Simulation summary

WC predicts that trigonal CrNaSe2 (P-3m1) has a largest spin moment on one atom of 2.780 μB, a magnetocrystalline anisotropy (positive for an easy axis) of 0.006 meV/atom, a magnetocrystalline anisotropy per volume (positive for an easy axis) of 0.044 MJ/m³ and an orbital moment of the most magnetic element of 0.000 μB. In the lab, CrNaSe2 (R-3m) shows an ordered moment of 2.36 μB (for Cr, powder neutron diffraction).

WC gives rhombohedral AlCr2LuO6 (R3) (in the unit cell of ScCr2AlO6) a largest spin moment on one atom of 2.700 μB.

HISS gives cubic IrFe4Ti (F-43m) (parallel spin alignment) a largest spin moment on one atom of 3.017 μB.

AM05+U+SOC predicts that monoclinic NbFeSr2O6 (C2/m) (remark: not the ground state) has a largest spin moment on one atom of 4.289 μB and a largest orbital moment on one atom, in size of 0.016 μB.

PBEsol predicts that U3O8 (Cmmm) (+2.25% biaxial strain in the (010) plane) has a largest spin moment on one atom of 0.656 μB, an energy relative to the unstrained cell of 17.21 meV/atom and a mean in-plane stress, positive in tension of 7.713 GPa.

optB88-vdW gives monoclinic AlFeLa2O6 (C2/m) a largest spin moment on one atom of 3.911 μB.

PBE+U gives monoclinic V2Zn2O7 (C2/c) a largest spin moment on one atom of 0.000 μB.

rSCAN predicts that cubic MnTlNaH6 (F-43m) (remark: not the ground state) has a largest spin moment on one atom of 2.959 μB.

PBEsol predicts that calcite-type MnCO3 ([0001] axis strained uniaxially by +2%) has a largest spin moment on one atom of 4.454 μB, an energy relative to the unstrained cell of 1.103 meV/atom and a uniaxial stress, positive in tension of 1.788 GPa. Experimentally, unstrained MnCO3 (calcite, R-3c) has an ordered moment of 5 μB (for Mn).

vdW-DF predicts that LaV2O6 (C2/m) (+3% biaxial strain in the (010) plane) has a largest spin moment on one atom of 0.499 μB.

PBEsol gives hexagonal NiCeSi (P63/mmc) (in the unit cell of CeNiGe) a largest spin moment on one atom of 0.000 μB.

PBEsol predicts that cubic AlCrF6 (Fm-3m) has a largest spin moment on one atom of 2.484 μB.

HSE06 predicts that BaRuO4 (I41/a) (on the lattice of CaRuO4) has a largest spin moment on one atom of 1.122 μB.

HSE06 gives KNiAu3C6N6 (P312) a largest spin moment on one atom of 1.721 μB.

PBEsol gives cubic CoCa3O6 (Fm-3m) a largest spin moment on one atom of 1.350 μB.

MS1 gives Ra2LaOsO6 (Fm-3m) a largest spin moment on one atom of 2.099 μB and a median energy of the optical transitions of 7.382 eV.

HSE06 gives orthorhombic Co2SrO3 (Cmmm) (remark: doubtful) a largest spin moment on one atom of 0.935 μB.

HSE12 gives monoclinic BiFeCa2O6 (C2/m) (remark: not the ground state) a largest spin moment on one atom of 4.260 μB.

rVV10 predicts that tetragonal O (P42/mnm) (at 4.5 GPa) has a largest spin moment on one atom of 0.810 μB.

HSE06 gives tetragonal Tb2Ba3O5Cl2 (I4/mmm) (biaxial ε_∥ = -1.2%, (110) plane) a largest spin moment on one atom of 5.849 μB.

PBEsol+U gives CuMnGaS3 (P1) (spins up-up-down-down) a largest spin moment on one atom of 4.178 μB and an energy relative to the parallel start of -3.282 meV per Mn atom.

r2SCAN+rVV10 predicts that trigonal NiSn2F6 (P-3) ((10-11)-layered antiferromagnetic order) has a largest spin moment on one atom of 1.747 μB and an energy relative to the ferromagnetic start of -0.60 meV per Ni atom.

r2SCAN gives orthorhombic FeSr2BaO5 (Immm) ((110)-layered antiferromagnetic order) a largest spin moment on one atom of 3.379 μB.

PBEsol predicts that tetragonal RhK2CsO2 (I4/mmm) (+3% equibiaxial strain in (001), other strain components zero) has a largest spin moment on one atom of 1.303 μB, an energy relative to the unstrained cell of 7.377 meV/atom and a mean in-plane stress, positive in tension of 1.667 GPa.